| crystal | case | theory | remark | log10(equilibrium coverage) of the molecularly adsorbed species at 250 °C, as a fraction of sites and with reactions neglected |
|---|---|---|---|---|
| bare TiN(100) | tricarbonyl(trimethylenemethane)ruthenium adsorbed on a full inhibitor layer of 1-octanethiol (bound by OctSH → C8H17S* + ½ H2; 5.6 per nm²), 1.78 nm² cell, gas at 10 Pa | transition-state theory on optB88-vdW//r²SCAN+rVV10 | not checked against measurements; with estimated vibrations | -10.5 |
| a-HfO$_{2}$ slab with 6.7 surface OH per nm² | (cyclopentadienyl)tris(dimethylamido)zirconium adsorbed on a full inhibitor layer of (dimethylamino)trimethylsilane (bound by SiMe3(NMe2) + H* → SiC3H9* + C2H7N; 2.5 per nm²), lateral cell area 1.19 nm², under 10 Pa of gas | transition-state theory on optB88-vdW//r²SCAN+rVV10 | not checked against measurements; one patch of a glass that a learned potential made; with estimated vibrations | -5.5 |
| a-SiO$_{2}$ slab with 4.1 surface OH per nm² | bis(cyclopentadienyl)nickel adsorbed, lateral cell area 1.45 nm², under 10 Pa of gas | transition-state theory on HSE06-D3(BJ)//r²SCAN+rVV10 | not checked against measurements; one patch of a glass that a learned potential made; the slab has a lower form | -4.2 |
| hydroxylated monoclinic ZrO2(-111), with 4.5 bridging OH per nm² | H2 adsorbed on a full inhibitor layer of ethanol (bound by EtOH + OH* → C2H5O* + H2O; 4.5 per nm²), 1.33 nm² cell, gas at 10 Pa | transition-state theory on rev-vdW-DF2//r²SCAN+rVV10 | r2SCAN+rVV10 missed its lab check on layers' densities and losses | -8.3 |